Calculated properties

Compound & Symmetry & Case & Method & Remark & ⁹¹Zr quadrupole coupling constant C_Q [MHz] \\
\hline
monoclinic zirconium oxide & - & fluorine-on-oxygen substitution paired with a fluorine-on-oxygen substitution, charge +1, spin 1/2, on the O site with 3 Zr at a mean 2.09 Å and the O site with 3 Zr at a mean 2.09 Å, about C1 symmetry, nucleus: Zr with 7 O at 2.07 to 2.27 Å, 3.28 Å from the atom with the most spin & PBEsol on HSE06 geometries & not checked against measurements & -17.3 \\
HfZrO4 & Pc & Si on Hf's site next to a vacancy of O, polar orthorhombic phase, Hf and Zr in alternate (001) planes, charge +1, spin 1/2, on the O site with 2 Hf and 2 Zr at a mean 2.19 Å, about C1 symmetry, nucleus: Zr with 6 O at 2.04 to 2.26 Å, 3.49 Å from the atom with the most spin & PBEsol on HSE06 geometries & not checked against measurements; this charge is never the stable one & -52.1 \\